DFT results

Crystal & Symmetry & Case & Method & Remark & Result \\
\hline
Pd2SeS3 & Pc & - & rev-vdW-DF2 & doubtful: it relaxed to a cell whose proportions differ from the given one's by over 8% & density of electronic states g(E) within roughly 0.4 eV on either side of the Fermi level 0.343 states/eV per atom \\
(100)-oriented MoWVSi$_6$ surface & #42 & 6.8-Å-thick slab & r2SCAN+SOC & - & density of electronic states g(E) within roughly 0.2 eV on either side of the Fermi level 0.831 states/eV per atom \\
gamma-TiAl & P4/mmm & (110) surface, 6.0 Å film & PBE & - & surface formation energy 1.70 J/m2 \\
Ga7As4Sb3 & R3 & N substituting for As (site 2 of 2), 1 in 8 & r2SCAN+rVV10 & - & ΔE$_{sub}$ 1.13 eV \\
(11$\bar{2}$0)-oriented PdIr surface & #166 & 5.4-Å-thick slab & PBE & - & density of electronic states g(E) within roughly 0.2 eV on either side of the Fermi level 1.603 states/eV per atom \\
Si$_3$Ge$_2$C$_3$ & #42 & - & WC & - & average volume per atom 13.2 A^3/atom \\
GaAlSc$_2$N$_4$ & #8 & - & r2SCAN & - & average electron effective mass 0.44 m_0 \\
ilmenite-type MgSnO3 & R-3 & Cu substituting for Mg, 1 in 8 & r2SCAN & - & ΔE$_{sub}$ 5.45 eV \\
TaAl & Cmmm & - & PBEsol & - & density of electronic states g(E) within roughly 0.2 eV on either side of the Fermi level 0.358 states/eV per atom; ⟨v$_F$⟩ 5.629 10⁵ m/s \\
Li$_2$NaKSe$_2$ & #99 & - & PBEsol0 & - & calculated maximum gap around the Fermi energy 3.674 eV; calculated E$_{gap}$ (HOMO-LUMO) 3.674 eV \\
(010)-oriented AlIn$_4$P$_3$Sb$_2$ surface & #160 & 6.4-Å-thick slab & PBEsol & - & calculated direct band gap 0.479 eV \\
(11$\bar{2}$0)-oriented InAlYN$_3$ surface & #156 & 9.7-Å-thick slab & rVV10 & doubtful: it includes the strain energy of another functional's geometry & surface formation energy 1.61 J/m2 \\
(11$\bar{2}$0)-oriented ZnCd$_2$MgO$_4$ surface & #156 & 8.5-Å-thick slab & PBEsol & - & surface formation energy 0.84 J/m2 \\
WGeSi & - & (100) film, about 8 Å thick, with Sn for the outermost Ge & LDA & - & electron work function 4.79 eV \\
ZrVF6 & I4/mmm & Ti substituting for V, 1 in 4 & r2SCAN & - & net spin magnetisation per cell 1 μB; largest local magnetic moment (spin contribution) 2.171 μB \\
ruthenium & #225 & neutral V$_{\mathrm{Ru}}$ defect, 27-site supercell & PBE & - & density of electronic states g(E) within roughly 0.4 eV on either side of the Fermi level 1.022 states/eV per atom \\